First-principles data

| compound | symmetry | case | theory | remark | result |
|---|---|---|---|---|---|
| Cr2Co3Ir3 | Fmmm | +2.25% uniaxial strain along [100], other dimensions held | DFT (PBEsol) | doubtful | mean nearest-neighbor separation 2.584 Å; shortest Cr nearest-neighbour distance 2.584 Å; largest Cr–ligand distance in the first coordination shell 2.591 Å |
| FePt6Au | I4/mmm | on the lattice of FePt6Cu | DFT (PBEsol) | - | mean nearest-neighbor separation 2.717 Å; average distance from the Au site to its 12 nearest neighbors 2.718 Å |
| Rb2N2F | C2/m | +1.2% shear strain between [001] and [010] | DFT (r2SCAN) | - | mean nearest-neighbor separation 2.152 Å; shortest Rb nearest-neighbour distance 2.806 Å; largest Rb–ligand distance in the first coordination shell 3.190 Å |
| Sc4ZrN5 | #87 | in the Y4ZrN5 lattice | DFT (r2SCAN) | - | mean nearest-neighbor separation 2.377 Å; average distance from the Sc site to its 6 nearest neighbors 2.419 Å |
| Pt3Cu4 | R3m | +3% biaxial strain in the (10-10) plane, other dimensions held | DFT (r2SCAN) | - | mean nearest-neighbor separation 2.634 Å; shortest Pt nearest-neighbour distance 2.665 Å; largest Pt–ligand distance in the first coordination shell 2.992 Å |
| C9H8BrNS | #2 | at 0.5 GPa | HSE06+D3 | - | mean nearest-neighbor separation 1.210 Å; shortest Br nearest-neighbour distance 1.861 Å; largest Br–ligand distance in the first coordination shell 1.861 Å |
| silver tetrathiophosphate (Ag3PS4) | #121 | -3% biaxial strain in (001), no Poisson relaxation | hybrid DFT (HSE06) | - | mean nearest-neighbor separation 2.213 Å; shortest P nearest-neighbour distance 2.033 Å; largest P–ligand distance in the first coordination shell 2.033 Å |
| Ir5Cu | P4/mmm | on the lattice of Ni5Cu | DFT (r2SCAN) | - | mean nearest-neighbor separation 2.425 Å; average distance from the Ir site to its 12 nearest neighbors 2.485 Å |
| C26H12Cl4GaSe14 | #11 | in the C26H12Cl4GaS14 lattice | r²SCAN+D3(BJ) | - | mean nearest-neighbor separation 1.444 Å; mean distance between the Se site and its first-shell neighbors 1.875 Å |
| Ga2IBr | #12 | -2.4% biaxial strain in (001), no Poisson relaxation | HSE06+D3 | - | mean nearest-neighbor separation 2.530 Å; shortest Br nearest-neighbour distance 2.546 Å; largest Br–ligand distance in the first coordination shell 2.547 Å |
| Co2Ni3 | Immm | on the lattice of Rh2Ni3 | DFT (PBEsol) | - | mean nearest-neighbor separation 2.521 Å; average distance from the Co site to its 12 nearest neighbors 2.547 Å |
| GeSeTe | - | ultrathin sheet, biaxial strain ε∥ = -1% | DFT (r2SCAN) | - | mean nearest-neighbor separation 2.644 Å; thickness between the outermost atoms 3.281 Å; shortest Te nearest-neighbour distance 2.805 Å; largest Te–ligand distance in the first coordination shell 2.805 Å |